Calculated properties

| Crystal | Symmetry | Case | Functional | Remark | Energy of formation [eV per atom] | observed |
|---|---|---|---|---|---|---|
| trigonal ZrTaSTe3 | P3m1 | - | PET-OMAD-S (machine-learned potential) | doubtful: it includes the strain energy of another functional's geometry | -0.73 | - |
| La5BiSe4 | I4/m | - | PET-OMat-S (machine-learned potential) | - | -1.77 | - |
| orthorhombic CuAlSTe | Ama2 | - | MS0 | doubtful: it includes the strain energy of another functional's geometry | -0.53 | - |
| AsInS2 | R3m | - | DFT-LDA | doubtful: it relaxed to a cell whose proportions differ from the given one's by over 8% | -0.26 | - |
| AgCu2SbS4 | I-42m | - | DFT-LDA | doubtful: it includes the strain energy of another functional's geometry | -0.26 | - |
| PbSnS2 | Amm2 | - | r2SCAN+rVV10 | - | -0.64 | - |
| orthorhombic Hf3In5 | Pmmm | - | OFR2 | doubtful: it includes the strain energy of another functional's geometry | -0.21 | - |
| rock-salt mercury selenide | - | - | r2SCAN meta-GGA | - | -0.10 | HgSe (F-43m): formation enthalpy -10.4 kcal/mol (298 K) |
| A15 Nb3Sb | - | - | PET-MAD-S 1.6 (machine-learned potential) | - | -0.36 | - |
| triclinic C16H4F6P2Te2 | P-1 | - | HSE06+D3(BJ) | - | -0.20 | - |
| triclinic Hf3PtSe8 | P-1 | P-1 order | rev-vdW-DF2 | - | -1.04 | - |
| SrSbS4 | P-1 | - | HSE06 hybrid DFT | doubtful: it includes the strain energy of another functional's geometry | -0.77 | - |
| tetragonal calcium hydride fluoride (CaHF) | P4/nmm | - | SevenNet-l3i5 (machine-learned potential) | - | -2.22 | - |
| MgCuHfO4 | Imma | - | r2SCAN meta-GGA | - | -2.60 | - |
| rhombohedral Bi2Sb2STe5 | R3m | - | PET-OMat-S+D3(BJ) (machine-learned potential) | - | -0.20 | - |
| monoclinic Ba4RuAu | C2/m | - | DFT (PBEsol) | - | -0.05 | - |
| tetragonal SrCrO2 | P4/mmm | - | DFT (PBEsol) | not the ground state | -2.14 | - |
| tetragonal EuNi4Sb2 | I4/mcm | - | DFT (PBEsol) | - | -0.45 | - |
| monoclinic Cu4Ge2SeSTe4 | Cm | - | r2SCAN meta-GGA | - | -0.17 | - |
| C20H8F2Mn2O8S2 | P-1 | - | rVV10 | - | -0.53 | - |
| GaAl2B2Sb5 | R3m | - | DFT (PBEsol) | - | 0.25 | - |
| tetragonal LaCoGe3 | I4mm | - | DFT (PBEsol) | - | -0.69 | - |
| CoPt7 | Fm-3m | - | r2SCAN meta-GGA | - | -0.08 | - |
| HfSeI2 | R3m | - | vdW-DF2 | - | -0.70 | - |